Calculated properties

r2SCAN+rVV10//rev-vdW-DF2 predicts that solid Al(C2H6Se)Cl3 (C2H6Se has SMILES C[Se]C) (molecular crystal, space group Pbcm, 4 formula units per primitive cell) (remark: the same calculation in rev-vdW-DF2 missed its lab check on differences between like compounds) has a vibrationless sublimation energy Δ$_{sub}$E at 0 K of 96.5 kJ/mol and a ΔH$_{subl}$ at T = 298 K of 90.9 kJ/mol.
PBEsol gives ZrPd2 (I4/mmm) (r2SCAN structure) (remark: the lattice has imaginary phonons at 295 K in one or more functionals) a v$_F$ (Fermi-surface average) of 5.01 ×10⁵ m/s.
ωB97X-D3(BJ) predicts that the gas-phase reaction WF6 + C6H5OH → W(OC6H5)F5 + HF (second reactant: a molecular model of a phenolic hydroxyl; surface modeled: an oxidised carbon mask, or a resist) has a S(products) − S(reactants) at 298 K and 1 bar of -11.8 J/(mol K) and a ΔZPVE from reactants to products of -7.4 kJ/mol.
LAK on r2SCAN geometries predicts that an In atom (neighbours O at 2.05, 2.14, 2.17, 2.22 and 2.27 Å; nearest metal In at 3.22 Å; 4.26 Å from the defect) at an O vacancy (charge +1; the missing O was bonded to 3 In and 1 Ga; nearest metals In at 1.5 Å, In at 2.1 Å, In at 2.4 Å, Ga at 2.8 Å and In at 3.6 Å) in amorphous InGaZnO$_4$ quenched at 270 K/ps (remark: a learned potential made the glass; this form is never the stable one in HSE06) has a l = 0 component of the spin population in the atom's PAW augmentation sphere of 0.005 electrons, an α minus β p-electron population in the atom's PAW sphere of 0.003 electrons and a d component of the site-projected spin magnetisation (PAW sphere) of 0.001 electrons.
transition-state theory on optB88-vdW//r2SCAN+rVV10 predicts that the reaction MoO2Cl2 → MoOCl2* + O* on (2×2)-O/Ru(0001) with 1/4 ML of O at hcp sites (supercell area 1.01 nm², p$_{gas}$ = 10 Pa) (remark: r2SCAN+rVV10 missed its lab check on sticking probabilities; a higher saddle may lie on the way; the product can fall back, so it assumes a further step that takes 1 s; with estimated vibrations) has a log10 of the site-normalised net rate (s⁻¹) at 150 °C, parallel reactions not considered of -5.2, a log10 of the site-normalised net rate (s⁻¹) at 250 °C, parallel reactions not considered of -4.2, a log10 of the site-normalised net rate (s⁻¹) at 350 °C, parallel reactions not considered of -3.4 and a log10 of the site-normalised net rate (s⁻¹) at 450 °C, parallel reactions not considered of -3.3.
r²SCAN gives nitrogen incorporated in place of oxygen in an amorphous oxide of In, Ga and Zn in the atomic ratio 2:1:1 (on O site, pre-defect bond distances to Ga/In/In = 1.87/2.05/2.14 Å) (remark: a learned potential made the glass; not checked against measurements, and a related check on crystals missed; the RPA puts such levels lower in energy; one site in one model) a (1+/1-) level's depth below the conduction band minimum of 0.69 eV.
r²SCAN gives an N dangling bond (backed by two Si) near the interface of Si$_3$N$_4$ on Si(001) (0.1 Å into the Si from interface 2, total charge +1, reaction: N-H → bare N + H in a nearby bond) (remark: one path at one site in one model; a carrier stays in the bands, so the reacting atoms have another charge; not checked against measurements) an activation energy of the forward reaction of 2.46 eV.
PBEsol (partly with r2SCAN force constants) + T-matrix and Boltzmann transport gives a vacancy on Si's site in 4H-SiC (P63mc) (4H polytype, quasi-cubic (k) Si site, charge +2, no free-carrier scattering, averaged over directions) (remark: the same calculation in r2SCAN missed its lab check on dopants that give free carriers; the defect's scattering is probably a little low; the change in the bonds probably reaches beyond the atoms calculated; rough, as its electronic state depends on the k-points; a lower structure may have been missed; this charge state may not be the stable one; sensitive to a small gap between the defect's levels) a threshold defect concentration (10% decrease in lattice thermal conductivity κ$_{lat}$, 300 K) of 2.3e+18 cm⁻³ and a threshold defect concentration (50% decrease in lattice thermal conductivity κ$_{lat}$, 300 K) of 3e+19 cm⁻³.